First-principles data

Pm-3m LaZn(100) on P21/m HfTe3(001) / r2SCAN+rVV10 / ideal work of separation (W_sep) 2.03 J/m² / shortest interatomic distance across the interface 3.03 Å / Φ(LaZn) − Φ(HfTe3) -2.00 eV
orthorhombic Mo2C(111)/orthorhombic Si2N2O(110) stack, coincidence cell 2 / r2SCAN+rVV10 (remark: this method failed a lab check: work of separation) / ideal work of separation (W_sep) 2.51 J/m²
monoclinic As2S3(010)/trigonal CaMg2As2(0001) stack / r2SCAN+rVV10 / ideal work of separation (W_sep) 0.539 J/m² / shortest interatomic distance across the interface 2.50 Å / interface dipole 0.796 eV
cubic YPt3(100)/CuAu-I-type MnPt(001) stack / r2SCAN+rVV10 / ideal work of separation (W_sep) 5.52 J/m² / shortest interatomic distance across the interface 2.66 Å / Φ(YPt3) − Φ(MnPt) 0.849 eV
Fm-3m InTe(100) on P63/mmc Tm(0001), fit 2 / r2SCAN+rVV10 / ideal work of separation (W_sep) 2.53 J/m² / shortest interatomic distance across the interface 3.01 Å / Φ(InTe) − Φ(Tm) 1.06 eV
Immm Na2PtO2(010) on Pnma YScO3(001), fit 4 / r2SCAN+rVV10 / ideal work of separation (W_sep) 1.20 J/m² / shortest interatomic distance across the interface 2.19 Å / interface dipole -1.05 eV
Rh(111) bonded to bixbyite-structured In2O3(110) / r2SCAN+rVV10 (remark: this method failed a lab check: a work of adhesion's change between two substrates) / separation work 1.87 J/m² / work of adhesion (capped at twice the metal surface energy) 1.87 J/m² / Young contact angle θY 107 deg
cubic PtSn2(110)/orthorhombic KO(010) stack / r2SCAN+rVV10 (remark: this method failed a lab check: work of separation) / ideal work of separation (W_sep) 0.374 J/m²
tetragonal ZnCN2(110)/rhombohedral double perovskite Ba2BiSbO6(10-14) stack / r2SCAN+rVV10 / ideal work of separation (W_sep) 0.592 J/m² / shortest interatomic distance across the interface 1.93 Å / interface dipole 0.367 eV
3R-CuCrO2(1-102)/half-Heusler LiAlSi(100) stack / r2SCAN+rVV10 / ideal work of separation (W_sep) 1.41 J/m² / shortest interatomic distance across the interface 1.79 Å / interface dipole -0.151 eV
Fm-3m NbN(100) on Cmcm NiB(010) / r2SCAN+rVV10 / ideal work of separation (W_sep) 2.08 J/m² / shortest interatomic distance across the interface 2.03 Å / Φ(NbN) − Φ(NiB) -1.94 eV
cubic La(100)/bct In(001) stack / r2SCAN+rVV10 / ideal work of separation (W_sep) 1.84 J/m² / shortest interatomic distance across the interface 3.26 Å / Φ(La) − Φ(In) -1.14 eV
orthorhombic KAuO2(010)/cubic GaAs(110) stack / r2SCAN+rVV10 / ideal work of separation (W_sep) 0.244 J/m² / shortest interatomic distance across the interface 3.30 Å / interface dipole -1.14 eV
rhombohedral Th3N4(01-15)/rhombohedral ZnSnF6(11-20) stack / r2SCAN+rVV10 / ideal work of separation (W_sep) 1.55 J/m² / shortest interatomic distance across the interface 1.86 Å / interface dipole -2.47 eV
bilayer CaB2N2H10 / r2SCAN+rVV10 / work of adhesion (Wad) 0.274 J/m² / shear stiffness 9.36 GPa/nm / interlayer gap measured between outermost atom centers 0.908 Å
orthorhombic LaFeO3(100)/cubic AlAs(110) stack / r2SCAN+rVV10 / ideal work of separation (W_sep) 1.89 J/m² / shortest interatomic distance across the interface 1.81 Å / interface dipole -1.84 eV